Simulation summary

Q: What does HSE06 give for a (001)-oriented surface of TaIrSi (Pnma) (7.3 Å slab)?
A: The work function is 4.72 eV.

Q: What does r²SCAN+SOC give for the (110) surface of RuPdAs (F-43m) (8.1 Å film)?
A: The work function is 4.66 eV.

Q: What does PBEsol give for a (11-20)-oriented surface of ZrNiAuAl (P-3m1) (10.6 Å slab)?
A: The work function is 4.45 eV.

Task: estimate the MGGAC result for a (110) slab of LaYInGa (thickness of about 8 Å, with substitution of the outermost In by Tl).
Answer: work function 3.53 eV

Task: estimate the HISS result for a (010)-oriented surface of HfPd$_8$Al$_2$ (Immm) (10.3 Å slab).
Answer: work function 4.46 eV

Q: What does LDA give for a (100)-oriented surface of MoRh$_4$Pt$_4$ (I4/mmm) (16.3 Å slab)?
A: The work function is 5.47 eV.

Task: estimate the LDA result for the (100) surface of V3Si2 (P4/mbm) (12.6 Å film).
Answer: work function 4.41 eV

Q: What does r²SCAN+D3(BJ) give for an atomically thin sheet of Ta$_2$Se (P4/nmm) (layer count 2)?
A: The work function is 3.66 eV.